harmonic transition-state theory on r2SCAN+rVV10//rev-vdW-DF2 run on H loss from cyclo[CH2CH2CH2CH2CH2CH2CH2CH2]* to the surface, giving cyclo[CH2CH2CH2CH2CH2CH2CH2CH]* + H*, on Ir(211) (remark: the same calculation in rev-vdW-DF2 missed its lab check on barriers) finished: log10 of the forward rate constant in s⁻¹ (200 °C) = 10.5, log10 of the forward rate constant in s⁻¹ (300 °C) = 10.9, log10 of the forward rate constant in s⁻¹ (400 °C) = 11.2, log10 of the backward rate constant in s⁻¹ (300 °C, per site at unit coverages) = 2.7, log10 of the reaction probability per collision from the gas (300 °C) = 0.0
harmonic transition-state theory on optB88-vdW//rev-vdW-DF2 run on decomposition of adsorbed SiHOCH(CH2N(CH3)2)(CH3) to adsorbed 1-dimethylamino-2-propoxide and adsorbed SiH on Cu(111), dmap: 1-dimethylamino-2-propoxide (remark: the same calculation in rev-vdW-DF2 missed its lab check on barriers) finished: log10 of the forward rate constant in s⁻¹ (200 °C) = 0.1, log10 of the forward rate constant in s⁻¹ (300 °C) = 2.2, log10 of the forward rate constant in s⁻¹ (400 °C) = 3.8, log10 of the backward rate constant in s⁻¹ (300 °C, per site at unit coverages) = 8.9
harmonic transition-state theory on r2SCAN+rVV10//rev-vdW-DF2 run on surface step CH3C(O)NCH2* + O* → CH3C(O)NCH* + OH* on the (111) face of rhodium (remark: the same calculation in rev-vdW-DF2 missed its lab check on barriers; the slab's lower magnetic state isn't used) finished: log10 of the forward rate constant in s⁻¹ (200 °C, per site at unit coverages) = -2.5, log10 of the forward rate constant in s⁻¹ (300 °C, per site at unit coverages) = 0.3, log10 of the forward rate constant in s⁻¹ (400 °C, per site at unit coverages) = 2.3, log10 of the backward rate constant in s⁻¹ (300 °C, per site at unit coverages) = 2.1
harmonic transition-state theory on optB88-vdW//rev-vdW-DF2 run on dissociation of adsorbed C2H2 into 2 adsorbed CH on Co(0001) (remark: the same calculation in rev-vdW-DF2 missed its lab check on barriers) finished: log10 of the forward rate constant in s⁻¹ (200 °C) = 0.8, log10 of the forward rate constant in s⁻¹ (300 °C) = 3.0, log10 of the forward rate constant in s⁻¹ (400 °C) = 4.5, log10 of the backward rate constant in s⁻¹ (300 °C, per site at unit coverages) = 6.1, log10 of the reaction probability per collision from the gas (300 °C) = 0.0
harmonic transition-state theory on optB88-vdW//rev-vdW-DF2 run on the reaction Ru(C2H5)Cp(CO)2* → Ru(cyclo[CCHCHCHCH])(C2H5)(CO)2* + H* on Ru(0001) precovered with 5.0 C2H5 per nm², 1.59 nm² cell (remark: the same calculation in rev-vdW-DF2 missed its lab check on clean surfaces' barriers; the layer rearranges into a higher form than its reference, and a lower one may exist; the search may have missed a lower arrangement of the layer; may be too fast, as any rise to the separated fragments isn't counted) finished: log10 of the forward rate constant in s⁻¹ (200 °C) = 7.2, log10 of the forward rate constant in s⁻¹ (300 °C) = 8.3, log10 of the forward rate constant in s⁻¹ (400 °C) = 9.0, log10 of the reaction probability per collision from the gas (300 °C, if the layer doesn't block it) = -1.2
harmonic transition-state theory on r2SCAN+rVV10//rev-vdW-DF2 run on reaction Ti(CH3)Cp2* → TiCp2* + CH3* on Si-terminated C54-TiSi2(111) (remark: the same calculation in rev-vdW-DF2 missed its lab check on barriers; no saddle, as the path falls straight to the products) finished: log10 of the forward rate constant in s⁻¹ (200 °C) = 9.2, log10 of the forward rate constant in s⁻¹ (300 °C) = 9.7, log10 of the forward rate constant in s⁻¹ (400 °C) = 10.0, log10 of the backward rate constant in s⁻¹ (300 °C, per site at unit coverages) = 6.3
harmonic transition-state theory on RPBE//rev-vdW-DF2 run on surface reaction between Al(CH3)3Cl* and MoO2Cl* giving Al(CH3)2Cl* and MoO2(CH3)Cl* on molybdenum (111) (remark: close to its periodic image, so may depend on the cell's size; the barrier may be far too high, as the path may not begin at the reactant's lowest pose; only an estimate, as no saddle converged; further bonds break past the saddle) finished: log10 of the forward rate constant in s⁻¹ (200 °C, per site at unit coverages) = 1.6, log10 of the forward rate constant in s⁻¹ (300 °C, per site at unit coverages) = 3.6, log10 of the forward rate constant in s⁻¹ (400 °C, per site at unit coverages) = 5.0, log10 of the backward rate constant in s⁻¹ (300 °C, per site at unit coverages) = -4.2
harmonic transition-state theory on rev-vdW-DF2 run on reaction Ti(C6H6)* → Ti(cyclo[CCHCHCHCHCH])* + H* on Si-terminated TiSi(210) (axes b < c < a) (remark: this method missed its lab check on barriers; the barrier may be too low, as DFT didn't follow the whole path) finished: log10 of the forward rate constant in s⁻¹ (200 °C) = 2.8, log10 of the forward rate constant in s⁻¹ (300 °C) = 4.5, log10 of the forward rate constant in s⁻¹ (400 °C) = 5.7, log10 of the backward rate constant in s⁻¹ (300 °C, per site at unit coverages) = 3.2